Calculated properties

## rhodium silicide (Pnma), indium impurity atoms dissolved, Δμ$_{i}$ ≤ 0 and vacancy E$_{f}$ ≥ 0 as the only bounds on the rich limits, no limits from other compounds
optB86b-vdW on r2SCAN geometries results
remark: the same calculation in r2SCAN missed its lab check
equilibrium activation energy of diffusion by Si vacancies, from its most stable site (Rh-rich): 2.41 eV
equilibrium activation energy of diffusion by Si vacancies, from its most stable site (Si-rich): 4.50 eV